Simulation summary

formula & system & theory & CBM depth below vacuum [eV] & experiment \\
\hline
rock-salt AgCl & (001) surface plane, slab thickness = 16.9 Å & DFT (PBE) & 4.52 & AgCl (Fm-3m): electron affinity = 3 eV \\